Simulation summary

## surface reaction O2(ad) → 2 O(ad) on Rh(211) with coadsorbed acetylacetonate (acac) at 1.7 nm⁻², 1.78 nm² cell, acac: acetylacetonate
r2SCAN+rVV10//rev-vdW-DF2 results
remark: the same calculation in rev-vdW-DF2 missed its lab check on clean surfaces' barriers; an adsorbed state may be short-lived; the slab's lower magnetic state isn't used
barrier height from the adsorbed reactant to the transition state: 0.28 eV

## reaction Ru(hfac)2(CO)2* → Ru(hfac)2(CO)* + CO* on Ru(0001) precovered with 15.7 Zn per nm², 1.59 nm² cell, hfac: hexafluoroacetylacetonate
optB88-vdW//rev-vdW-DF2 results
remark: the same calculation in rev-vdW-DF2 missed its lab check on clean surfaces' barriers
barrier height from the adsorbed reactant to the transition state: 1.61 eV
transition-state energy relative to the gas-phase reactant: 0.95 eV

## reaction Ir(EtCp)(CO)2* → Ir(cyclo[C(CHCH3)CHCHCHCH])(CO)2* + H* on Ir(111) precovered with 7.4 O per nm², lateral cell area: 1.61 nm²
r2SCAN+rVV10//rev-vdW-DF2 results
remark: the same calculation in rev-vdW-DF2 missed its lab check on clean surfaces' barriers
barrier height from the adsorbed reactant to the transition state: 0.88 eV
transition-state energy relative to the gas-phase reactant: -1.74 eV
E_TS(covered) − E_TS(clean), both relative to the gas phase: 1.86 eV

## *RuCl2(CO)3 decomposition to *RuCl2(CO)2 + *CO over the Al-terminated (100) facet of RuAl already covered by 3.7 Cl adatoms per nm², lateral cell area: 1.07 nm²
RPBE//rev-vdW-DF2 results
remark: the search may have missed a lower arrangement of the layer
barrier height from the adsorbed reactant to the transition state: 1.29 eV
transition-state energy relative to the gas-phase reactant: -0.96 eV
E_TS(covered) − E_TS(clean), both relative to the gas phase: 1.22 eV